First-principles data

cadmium mercury zinc sulfide Cd3Hg2Zn2S7 (space group R3m, No. 160), P-for-S substitution (next to 3 Cd and 1 Hg), 3.57% P substitution; GGA-PBEsol (remark: doubtful: the moment doesn't fit the electron count, so bands are partly filled on this k-mesh); calculated widest gap near the Fermi level 0.208 eV; calculated gap between filled and empty levels 0.000 eV
1T-titanium disulfide, Ba-for-Ti substitution, 25% Ba substitution; HSE06+D3(BJ); calculated widest gap near the Fermi level 0.515 eV; calculated gap between filled and empty levels 0.515 eV; vs expt.: undoped TiS2 (C6, P-3m1): optical gap 0.7 eV (298 K, Ti1+xS2, x near 0)